Calculated properties

| formula | system | theory | remark | lowest segregation energy E_seg,min with respect to the most stable solute site in bulk Cu (negative if bound) [eV] |
|---|---|---|---|---|
| fcc Cu Σ5(001) twist GB with O solute | 1.56 solute atoms per nm² | PBEsol | the same calculation in r2SCAN missed its lab check | -0.82 |